Computed values

formula; symmetry; case; measured; functional; result
Mg1 O8 Sn7; R3m, rhombohedral; -; -; rSCAN; mean electron mass 0.90 electron masses
antifluorite lithium telluride; Fm-3m, cubic; P = 1 GPa; -; GW (G0W0@PBE); computed band gap 3.7 eV
Al2 As1 P1; P-4m2, tetragonal; in the Ga2PAs lattice; -; HSE06@PBE; computed band gap 1.9 eV
Ga1 Hg1 In1 Te4; I-4, tetragonal; -; -; GGA-PBEsol; hole mass (harmonic mean over directions) 0.146 m_e
K1 La1 O6 Sn2; P4/mmm, tetragonal; P = 2.5 GPa; -; WC; computed band gap 1.1 eV
C2 Si1 Ti1; P3m1, trigonal; (11-20) in-plane biaxial strain of -1%; -; MACE-MPA-0+D3(BJ) (machine-learned potential); volume 11 Å³ per atom
As1 In4 P3; I-42m, tetragonal; -; -; GGA-PBEsol; volume 26 Å³ per atom
Ge2 Ni3 Zn3; Pm, monoclinic; (001) in-plane biaxial strain of +1.5%; -; GGA-PBEsol; volume 13 Å³ per atom
Cd2 S1 Se1; Cm, monoclinic; -; -; GGA-PBE; energy relative to the Cm order with 44% unlike pairs 1.217 meV/atom
InGaAlN3; P3m1; +1.5% biaxial strain in the (11-20) plane, other dimensions held; -; GGA-PBE; "mean distance to the nearest neighbour 2.157 Å; shortest distance from In to its first shell of neighbours 2.315 Å; longest distance from In to its first shell of neighbours 2.329 Å"
Cr1 O4 Ti1; Pmn21, orthorhombic; shear strain of +2.25% between the [010] and [001] directions; -; MACE-MPA-0 (machine-learned potential); "energy relative to the unstrained cell 1.005 meV/atom; shear stress 1.225 GPa"
silicon dioxide; Fddd, orthorhombic; (001)-plane biaxial strain: +1%, cell clamped out of plane; "unstrained SiO2 (phase not stated): electronic permittivity = 2.3 (square of refractive index); unstrained SiO2 (quartz): refractive index = 1.544 (white light)"; GGA-PBEsol; "lowest optical phonon at the zone centre (negative if imaginary) 40.11 cm⁻¹; mean electronic relative permittivity 2.364; long-wavelength refractive index (mean over directions) 1.538"